HSE06 predicts that a (10-10) film of LaScPd2Ga2 (about 12 Å thick, with Al for the outermost Ga) has a calculated energy gap of 0.0 eV.
DD-r2SCANH gives RaB2PbO6 (space group R-3) a calculated largest eigenvalue gap in the neighborhood of the Fermi level of 4.776 eV and a calculated ε(lowest unoccupied) − ε(highest occupied) of 4.776 eV.
HSE12s gives the hexagonal Cr3N (11-20) surface (space group P6_322) (slab thickness = 11.5 Å) a D(E) averaged from about 0.2 eV below to about 0.2 eV above EF of 0.494 states/eV per atom.
vdW-DF-cx predicts that the monoclinic CaIrGaAl (001) surface (space group C2/m) (slab thickness = 7.1 Å) (remark: doubtful: it includes the strain energy of another functional's geometry) has a γ_surf of 1.3 J m⁻².
PET-OMat-S+D3(BJ) (machine-learned potential) predicts that the tetragonal ordered Rb2S0.5Se0.5 (101) surface (space group P4/mmm) (slab thickness = 13.5 Å) has a γ_surf of 0.2 J m⁻².
r2SCAN gives the hexagonal Ag3Al (11-20) surface (space group P-6m2) (slab thickness = 4.3 Å) a γ_surf of 1.2 J m⁻².
r2SCAN gives a substitutional tellurium impurity at the selenium site (TeSe) (3-fold site) in rhombohedral Mo3Se4 (space group R-3) (with 6.25% tellurium) an a-axis lattice constant of 9.828 Å, a cell length c of 11.28 Å, a mean distance between the dopant and its 3 nearest neighbours of 2.739 Å and a volume change per atom of 1.748 %.
DD-r2SCANH gives monoclinic SrV2O5 (space group P2_1/m) (remark: doubtful) a calculated largest eigenvalue gap in the neighborhood of the Fermi level of 3.042 eV.